{"formula": "antiperovskite InTi3N", "case": "biaxial ε∥ = -2.4%, (111) plane", "xc": "r2SCAN", "elastic strain energy [meV atom⁻¹]": 7.569, "half-trace of the in-plane stress tensor (compression negative) [GPa]": -4.314}
{"formula": "Rb2MoOCl5", "sg": "I4mm", "xc": "HSE06", "net magnetization [μ_B/atom]": 0.11}
{"formula": "hcp Ru", "sg": "P63/mmc", "xc": "r2SCAN", "remark": "without LO-TO splitting", "highest-frequency Γ mode without LO–TO splitting [1/cm]": 260}
{"formula": "MnFeS3", "sg": "P2_1/m", "xc": "mBEEF", "theoretical bandgap [eV]": 0.00}
{"formula": "Al5AuMoW", "sg": "Pmm2", "xc": "r2SCAN+D3(BJ)+SOC", "formation enthalpy [eV atom⁻¹]": -0.30}
{"formula": "CaBaP", "sg": "P4/nmm", "xc": "PBEsol+D3(BJ)", "theoretical bandgap [eV]": 0.00}
{"formula": "Mo5CrTa6", "sg": "Immm", "case": "biaxial ε∥ = +1.5%, (010) plane", "xc": "CHGNet 0.3.0 (machine-learned potential)", "atomic volume [Å³/atom]": 16.7}
{"formula": "TiHf2VO8", "sg": "C222", "case": "-1% biaxial strain in the (100) plane", "xc": "WC", "net magnetization [μ_B/atom]": 0.08}
{"formula": "GeSiCSn", "sg": "I2_12_12_1", "case": "uniaxial strain ε = +2% along [010]", "xc": "WC", "theoretical smallest direct gap [eV]": 0.807}
{"formula": "ZnSe", "sg": "P63mc", "case": "-0.8% uniaxial strain along [11-20]", "xc": "PBEsol", "mean transverse strain ε_trans [%]": 0.235}
{"formula": "Al5Ag3", "sg": "Pmmm", "case": "constrained to the Ag3Sn5 lattice", "xc": "optB88-vdW", "electronic DOS in a window of about ±0.2 eV centered on the Fermi energy [states/eV per atom]": 0.454}
{"formula": "Cd5OTe4", "sg": "I-4m2", "case": "at 0.5 GPa", "xc": "PBEsol", "orientationally averaged effective hole mass (harmonic average) [m_e]": 0.709}